Computed values

formula; theory; result
P for Si in plane 2 (site 2, with 1 Ti and 4 Si as neighbours) at a contact of amorphous Ti0.50Si0.50 on Si, sample 7; HSE06 (VASP, unrelaxed, k points: 2); "E_seg (bulk → site) -0.64 eV; ΔΦ_Bn -0.310 eV"
O on Ir–Os–Ir(111); r2SCAN (VASP, free layers: 2, k points: 12, layers: 4, spin orbit: False); "energy of adsorption of oxygen at 1/4 ML surface coverage -1.54 eV; surface-normal vibrational wavenumber of O at 1/4 ML 499 cm-1"
AlCl + ClH₂Si–OH insertion reaction; CCSD(T) at the basis limit; "dissociation energy of the complex back to reactants 28.16 kJ/mol; E(TS) − E(separated reactants) for insertion 54.31 kJ/mol; energy change of the reaction -95.67 kJ/mol"
atomic oxygen on a +2% strained Ir(111) surface; r2SCAN (VASP, four layers); energy of adsorption of oxygen at 1/4 ML surface coverage -1.88 eV
AlH + H₃Ge–OH insertion reaction; ωB97M-V (PySCF, basis: jun-cc-pV(Q+d)Z); dissociation energy of the complex back to reactants 58.67 kJ/mol
Σ5(210) grain boundary in iridium with carbon segregated to interstitial site 1; LDA (CP2K, unrelaxed, basis: double-ζ polarised, mesh ang: 24, reach ang: 12, transmission mesh ang: 90); area-specific resistance (ASR) 0.537 fΩ m²
Rh Σ3(112) with Cl_i at each of GB sites 1 and 3; PET-MAD (a learned potential); "per-defect segregation energy -1.54 eV; grain boundary energy -1.94 J/m2; grain-boundary free volume 2.13 Å"
Ge diffusion hop along the Si⁰–C–O path, with C substituting for Si²⁺, in Si(001)/SiO₂ interface model B at a strain of +4.0% (entry 12: Si–Si bond length 2.34 Å, Si–O–Si bond angle 138°); HSE06 (VASP, on relaxed structures, arrangements: 3); energy change ΔE of the diffusion jump -2.95 eV
elementary silicon diffusion step along the O–Si⁴⁺–O linkage in model A of the Si(110)–SiO₂ boundary (around site 8, Si–O–Si = 129° and 153°); r2SCAN (VASP, relaxed, arrangements: 3, force limit: 0.015, mesh: 3); formation energy with the atom's chemical potential taken in crystalline Si 3.74 eV
B for Si in plane 4 (site 8, with 4 Si as neighbours) at a contact of amorphous Ti0.50Si0.50 on Si, wide sample 7; r2SCAN; "dopant-induced volume change -12.4 Å³; energy retained once the dopant has been removed 0.0012 eV; absolute residual ΔV after dopant removal 0.32 Å³"
Σ17(410) copper grain boundary; r2SCAN (VASP, on a learned potential's structure, cutoff ev: 450, mesh ang: 45); grain boundary energy 0.979 J/m2
O adsorbed on monolayer Al on Ta(110); r2SCAN (our DFT code, four layers); "energy of adsorption of oxygen at 1/4 ML surface coverage -4.53 eV; surface-normal vibrational wavenumber of O at 1/4 ML 345 cm-1"
a Σ13(320) grain boundary in Mo; LDA (VASP, on a learned potential's structure, mesh ang: 45); grain boundary energy 1.927 J/m2
substitutional Ga on Ge site 3 of plane 4, with 1 Ge and 3 Si nearest neighbors, in sample 4 of an amorphous Ti₀.₅₀(Si,Ge)0.50 contact to Si₀.₅Ge₀.₅; HSE06 + spin-orbit coupling; "E_seg (bulk → site) -0.54 eV; ΔΦ_Bn 0.549 eV"
chemisorbed O on 1 ML of Pd on Rh-covered Ir(111); r2SCAN (our DFT code, cutoff ev: 520, free layers: 3, k points: 16, layers: 7, vacuum ang: 18); "energy of adsorption of oxygen at 1/4 ML surface coverage -1.17 eV; adsorbate-induced work function change at 1/4 ML 0.74 eV"
Al-for-Si substitution in layer 2 of a-Co₀.₅₀Si₀.₅₀/Si interface sample 1 (site 4, NN: 2 Co + 3 Si); r2SCAN; "dopant-induced volume change 3.56 Å³; energy retained once the dopant has been removed -9e-05 eV; absolute residual ΔV after dopant removal 0.0042 Å³"
Al(NH₂) + H₃C–SiH₃ insertion reaction; MP2 (Psi4); energy change of the reaction -97.65 kJ/mol
(101̄2) grain-boundary interface in ruthenium; LDA (CP2K, unrelaxed, basis: double-ζ polarised, grid ry: 600, mesh ang: 28, reach ang: 12, transmission mesh ang: 130); area-specific resistance (ASR) 0.554 fΩ m²
wide sample 3 of the Si₀.₅Ge₀.₅/amorphous Ti₀.₅₀(Si,Ge)0.50 interface with P in place of Si at site 2 of layer 4 (surrounded by 1 Ge and 3 Si); r2SCAN; "dopant-induced volume change -0.397 Å³; energy retained once the dopant has been removed -0.00018 eV; absolute residual ΔV after dopant removal 0.25 Å³"
Si(OH)₂ + H₃Si–OH insertion reaction; CCSD(T) at the basis limit; "dissociation energy of the complex back to reactants 11.20 kJ/mol; E(TS) − E(separated reactants) for insertion 34.70 kJ/mol; energy change of the reaction -150.62 kJ/mol"
O/Ti(0001) system after a total O₂ exposure of 100 L at T = 250 K; r2SCAN (VASP); "adsorption energy E_ads of the final O adatoms -4.74 eV; average adsorption energy E_ads per oxygen adatom -5.93 eV"
As for Si in the film (site 8, with 6 Ti and 2 Si as neighbours) at a contact of amorphous Ti0.62Si0.38 on Si, sample 1; HSE06 (VASP, unrelaxed, k points: 4); "E_seg (bulk → site) -0.79 eV; ΔΦ_Bn -0.049 eV"
a Σ19(331) grain boundary in Ir with O in hole 1; PET-MAD (a learned potential); "per-defect segregation energy -1.56 eV; grain boundary energy -0.24 J/m2; grain-boundary free volume 0.696 Å"
a Σ13(510) grain boundary in W with Si in hole 3; r2SCAN; "per-defect segregation energy -0.1 eV; grain boundary energy 2.41 J/m2; grain-boundary free volume 0.820 Å"